Simulation summary

| Formula | Symmetry | Case | Method | Remark | Result |
|---|---|---|---|---|---|
| Al | No. 225 | cleavage fracture on a (111) plane decorated with Cu_Al substitutional defects, 3.63 Cu per nm² or 1 per 4 primitive cells of the plane, neutral cell, cut between atomic planes 2.30 Å apart | PBEsol on rescaled r2SCAN geometries | the same calculation in r2SCAN missed its lab check | change in the relaxed work of separation per Cu atom (its segregation energy from the crystal to the new surface, negative if it embrittles) 0.08 eV; relative change in the relaxed work of separation (from the pure crystal's) 2.4 % |
| bond scission in a free GeH2(NH2)2 molecule to form GeH2(NH2) and NH2 | - | - | B2GP-PLYP-D3(BJ)//ωB97X-D3(BJ) | not checked against measurements | bond dissociation energy at 0 K 3.58 eV |
| ZnInGaO4 | No. 160 | Cr_i defect | r2SCAN with HSE06 band edges | a lower state may be missing; a further charge may be stable | lowest stable charge 2 e |
| unsupported 5-cation-layer ZrO2 (111) slab cleaved from the centrosymmetric orthorhombic Pbcn phase | - | indexed on a 5.0 × 5.6 × 5.2 Å cell, with 2 × (O replaced by NH) on each face per 48 Å² cell | PBEsol on r2SCAN+rVV10 geometries | not checked against measurements; the Pbcn crystal isn't quite a minimum; it may have no barrier to the lower form; sensitive to the arrangement of H; only metastable | magnitude of the difference between its faces' vacuum levels 0.01 eV |
| cubic Y2O3 | - | Ta_i defect | hybrid DFT (HSE06) | a lower state may be missing; spin-orbit coupling matters here, and is left out; less sure for a partly filled d or f shell; an unsure finite-size correction; a charge may not be stable; the host's gap may be too narrow; this method missed its lab check | transition level above valence band (+5/+4) 2.88 eV; transition level below conduction band (+5/+4) 2.77 eV |
| clean Si(111)-2×2 with adatoms | - | band of the umbrella of BH3 bonded to Si (one mode per cell) at the reacting site after the step B2H6(g) → BH3* + BH3(g) (at an adatom and the nearest rest atom (bare Si and bare Si)), 1.5 nm² cell | r2SCAN+rVV10 | not checked against measurements; this method's intensities are noisy on Si and Ge, and weak ones by twofold or more; the product may have lower forms | infrared intensity (per cell, field normal to the surface) 37 km/mol |
| amorphous indium-zinc oxide (1:5 In:Zn) | - | O atom (bonded to 1 In and 3 Zn; 2.61 Å from the defect) at interstitial H (charge -1; as H on metal; nearest metals Zn at 1.6 Å, In at 2.1 Å, Zn at 2.6 Å, Zn at 3.2 Å and Zn at 3.2 Å) | HSE06 on r2SCAN geometries | such values missed their lab check; a learned potential made the glass; usually not the lowest form at this charge | quadrupole coupling C_Q of ¹⁷O -1.76 MHz |
| Cl/Si0.5Ge0.5(100)-(2×1) (two Cl per dimer, one on each atom) | - | reaction GeH4 → GeH3* + H*, 1.22 nm² cell | HSE06-D3(BJ)//r2SCAN+rVV10 | r2SCAN+rVV10 missed its lab check on barriers; one random arrangement of the alloy | activation barrier (from the adsorbed state) 1.78 eV; transition-state energy (relative to the separated reactants) 1.59 eV |
| a 2-atom Au cluster on bare AlN(10-10) | - | lowest flat-lying form | r2SCAN+rVV10 | - | shortest Au-Au distance within the cluster 2.56 Å; shortest distance to a surface N atom 2.14 Å; net Bader charge on the cluster -0.54 e; net Hirshfeld spin moment on the cluster 0.0 μB; adhesion energy against the free cluster frozen in this shape (positive if bound) 3.66 eV |
| single F-for-O substitution in an amorphous oxide with cation composition In:Ga:Zn = 1:2:1 | - | charge +1, as a fluoride ion, with F bonded to Zn at 2.00 Å, Zn at 2.04 Å, Zn at 2.13 Å | DFT (r2SCAN) | a learned potential made the glass | highest harmonic wavenumber of the defect's atoms, with the host held 357 cm-1; Bader charge of that F -0.79 e |
| P-4m2 Si3Ge doped with 1.5×10²¹ cm⁻³ N (12.5% of the Ge sites) | - | ordered alloy, periodic array of neutral dopants, at the undoped r2SCAN lattice, site symmetry m, no spin-orbit coupling | DFT (r2SCAN) | not checked against measurements | calculated band gap of the undoped host 0.553 eV |
| BeO | P63mc | I3 (T2) stacking fault on (0001) | HSE06 on r2SCAN geometries | - | step in an electron's potential energy across the fault (going towards the cation face) -0.262 eV |
| Ti2PbC MAX phase | - | r2SCAN structure | DFT (r2SCAN) | - | mean Fermi velocity 5.18 ×10⁵ m/s |
| F/a-Al2O3 at 7.2 F atoms nm⁻² | - | surface F atom (bonded to Al; accepting an H bond from S; 0.3 Å above the adsorbate-free surface's top heavy atom) beside intact adsorbed H2S, coverage 0.90 per nm² | PBEsol ΔSCF on r2SCAN+rVV10 geometries | its lab check passed, but had no case like this; one small patch, and a learned potential made the glass; the surface is metastable, as it has a lower form; a bond of the surface opens | core-level F 1s binding energy (from the vacuum level of the adsorbate-free surface, calibrated to one measured line) 691.34 eV |
| isolated neutral Fe–Hg diatomic system | - | lowest electronic state found | scalar-relativistic r2SCAN | - | highest occupied orbital energy (1.4 Å apart) -3.61 eV; highest occupied orbital energy (1.5 Å apart) -3.61 eV; highest occupied orbital energy (1.6 Å apart) -3.82 eV; highest occupied orbital energy (1.8 Å apart) -3.93 eV; highest occupied orbital energy (2 Å apart) -3.82 eV; highest occupied orbital energy (2.2 Å apart) -3.66 eV |
| gaseous GeHEt2⁺ | - | singlet, cation of: diethylhydridogermanium | ωB97X-D3(BJ) | - | zero-point energy 3.767 eV |
| the gas-phase dissociative electron attachment e⁻ + SeOF3 → SeF3 + O⁻ | - | - | B2GP-PLYP-D3(BJ)//ωB97X-D3(BJ) | not checked against measurements | thermochemical threshold energy at 0 K 1.19 eV |
| Co at the Σ5 (210)[001] symmetric tilt grain boundary in fcc Cu | - | substituting for Cu, 1.17 solute atoms per nm² | LDA + Landauer transport | the same calculation in r2SCAN missed its lab check on pure metals' clean boundaries; the solute hardly binds there; the solute's site lies off the boundary plane; the functionals differ widely on the added resistance; what a magnetic solute adds depends strongly on the functional; may not be converged | specific resistance of one spin channel alone (spin up) 0.306 fΩ m²; specific resistance of one spin channel alone (spin down) 0.744 fΩ m² |
| MoP | No. 187 | H bound to the P vacancy, H next to 3 Mo and 1 P | DFT (r2SCAN) | not checked against measurements | binding energy of interstitial H to the vacancy (positive if they attract, without zero-point energy) 0.79 eV; binding energy of interstitial H to the vacancy (positive if they attract, with zero-point energy) 0.87 eV |
| Mo–Br bond scission of MoBr* to Mo* + Br* over the Si termination of Mo5Si3(110) | - | - | harmonic transition-state theory on rev-vdW-DF2 | this method missed its lab check on barriers; the barrier may be too low, as DFT didn't follow the whole path | log10 of the forward rate constant in s⁻¹ (200 °C) -1.3; log10 of the forward rate constant in s⁻¹ (300 °C) 1.2; log10 of the forward rate constant in s⁻¹ (400 °C) 2.9; log10 of the backward rate constant in s⁻¹ (300 °C, per site at unit coverages) 5.5 |
| bare Ru(0001) | - | Zr atom (bonded to 4 N, and to Ru of the surface) of intact adsorbed Zr(NMe2)4, coverage 0.99 per nm² | PBEsol ΔSCF on r2SCAN+rVV10 geometries | its lab check passed, but had no case like this; its calibration, in a metal, may not carry over; less sure for a transition metal in a compound | core-level Zr 3d5/2 binding energy (from the Fermi level, calibrated to one measured line) 179.68 eV |
| a-In–Ga–Zn–O with cation ratio In:Ga:Zn = 1:3:2 | - | O atom (bonded to 2 In and 2 Zn at 1.95 to 2.19 Å), defect-free, quenched sample 3 | LAK on r2SCAN geometries | such values missed their lab check; a learned potential made the glass; the sign means little, as η is near 1 | quadrupole coupling C_Q of ¹⁷O 1.75 MHz |
| Ce-alloyed polar Pca2₁ HfO2 with Ce on 6.25% of cation sites | - | clamped to the polar phase's (001) plane at -1% biaxial strain, in its own lowest orientation, one quasi-random Hf30Ce2O64 cell | HSE06 on r2SCAN+rVV10 geometries | not checked against measurements | calculated band gap (counting any defect levels) 4.1 eV |
| ScSi | Cmcm | Sc vacancy | r2SCAN + defect scattering theory | not checked against measurements | residual resistivity in the dilute limit (averaged over directions) 41.8 μΩ cm per at.%; residual resistivity in the dilute limit (along a) 65.6 μΩ cm per at.%; residual resistivity in the dilute limit (along b) 49.1 μΩ cm per at.%; residual resistivity in the dilute limit (along c) 10.7 μΩ cm per at.% |